* non-crystalline SiC hydrogenated to 42 at.% H (cell formula Si₄₀C₄₄H₆₀), reaction Si-Si + H2O → Si-OH + H-Si of one molecule with one Si-Si bond, at one 2.39 Å bond picked for a low transition state, with the attacked Si bonded to 2 C and 2 Si, and the leaving Si to 1 H, 2 C and 1 Si at angles of 98°, 116° and 116° to the bond: r2SCAN+rVV10 (remark: the glass is a bond-switching model) calculated gap of the cell at Γ (before the molecule comes) 2.84 eV, calculated gap of the cell at Γ (with the molecule beside it, before it reacts) 2.85 eV, calculated gap of the cell at Γ (at the transition state) 2.44 eV, calculated gap of the cell at Γ (in the product) 2.87 eV
* InGaZnO₄ (amorphous, low density, 4.75 g/cm³), O atom (bonded to 1 Ga and 2 Zn; 3.31 Å from the defect) at interstitial H (charge -1; as a hydroxyl; nearest metals Zn at 2.6 Å, In at 2.7 Å, Ga at 2.7 Å, Zn at 2.8 Å and Ga at 2.9 Å): HSE06 on r2SCAN geometries (remark: such values missed their lab check; a learned potential made the glass; metals trap two of the electrons, and in HSE06 such forms are almost never as stable as charge +1; includes a lasting rearrangement of the glass) quadrupole coupling C_Q of ¹⁷O 4.96 MHz
* Si, Zn_Si center, charge 0, spin 1, about C3v symmetry, nucleus: Si with 1 Zn at 2.34 Å and 3 Si at 2.34 Å, 2.34 Å from the atom with the most spin: r2SCAN on HSE06 geometries (remark: the ground state is unsure; sensitive to the k-mesh) net spin on the atom (in its Voronoi cell) 0.011 electrons
* dried a-SiO₂ slab with a free OH coverage of 1.4 nm⁻² and strained Si exposed at the surface, surface Si atom (bonded to 3 O, and to C of the adsorbate; 1.2 Å below the adsorbate-free surface's top heavy atom) beside reacted 3-hexyne (inserted into a surface Si-O bond), coverage = 0.69/nm2: PBEsol ΔSCF on r2SCAN+rVV10 geometries (remark: its lab check passed, but had no case like this; one small patch, and a learned potential made the glass; the surface is metastable, as it has a lower form; other products may be lower) core-level Si 2p3/2 binding energy (from the vacuum level of the adsorbate-free surface, calibrated to one measured line) 107.89 eV, core-level Si 2p3/2 binding-energy shift (relative to the substrate's own line) -0.68 eV
* pristine Ru(0001), band of the antisymmetric C-H stretch of CH3 bonded to N (the higher in wavenumber of 2 such; 7 modes per cell) at the reacting site after the step Hf(NMe2)4 → Hf(NMe2)3* + NMe2*, cell area 1.0 nm²: r2SCAN+rVV10 (remark: the product may have lower forms) mean length of the stretching bonds 1.098 Å, Cartesian force constant between the bond's two atoms (along the bond) 28.3 eV/Å²
* the reaction MoCp(CO)2(NO)* → MoCp(CO)2* + NO* on Mo(110) precovered with 1.1 (Cp) per nm², 1.75 nm² cell: rev-vdW-DF2 (remark: this method missed its lab check on clean surfaces' barriers; it may split as it lands; only an estimate, as no saddle converged) activation barrier from the adsorbed reactant 0.57 eV
* SiH3 adsorbed on hydroxylated monoclinic HfO2(-111), with 2.3 terminal OH and 2.3 bridging OH per nm², coverage 0.76 per nm², intact: r2SCAN+rVV10 deformation energy of the surface 2.40 eV, deformation energy of the adsorbate 0.50 eV, interaction energy of the deformed adsorbate and surface -3.96 eV, nonlocal dispersion term of the adsorption energy -0.23 eV, zero-point energy change on adsorption 0.17 eV, highest harmonic wavenumber of the adsorbate 2071 cm-1
* beta-Si₃N₄, C_N–C_Si complex, +3 charge state, on the nitrogen site with 3 silicon neighbors between 1.73 and 1.74 Å: r2SCAN meta-GGA (remark: such values missed their lab check) initial-state N 1s binding-energy shift from the perfect crystal (one atom 1.9 Å from the defect's centre) 4.06 eV, initial-state N 1s binding-energy shift from the perfect crystal (one atom 2.0 Å from the defect's centre) 3.25 eV, initial-state N 1s binding-energy shift from the perfect crystal (one atom 2.1 Å from the defect's centre) 3.22 eV, initial-state Si 2p binding-energy shift from the perfect crystal (one atom 2.3 Å from the defect's centre) 1.97 eV, initial-state N 1s binding-energy shift from the perfect crystal (one atom 2.9 Å from the defect's centre) 1.60 eV, initial-state N 1s binding-energy shift from the perfect crystal (one atom 3.1 Å from the defect's centre, the 3rd highest in value of 3 sorts there) 1.24 eV
* initially clean Cu(111) after adsorption of 6.1 Br atoms per nm², 0.66 nm² surface cell: rev-vdW-DF2//r2SCAN+rVV10 (remark: r2SCAN+rVV10 missed its lab check on level shifts) work function 5.17 eV, change in work function from the unmodified surface 0.11 eV
* an isolated pair of neutral Pt atoms, lowest electronic state found, classical scattering by the repulsive part of the potential, by centre-of-mass energy: scalar-relativistic CCSD(T) (remark: not checked against measurements) momentum-transfer cross section (at 100 eV) 5.58 Å², momentum-transfer cross section (at 300 eV) 3.77 Å²
* 4H polytype of SrTiO₃, at equilibrium lattice parameters: r2SCAN+rVV10 (remark: not checked against measurements; the 4H hexagonal cell's phonons weren't tested) energy relative to the perovskite phase 463.6 meV per formula unit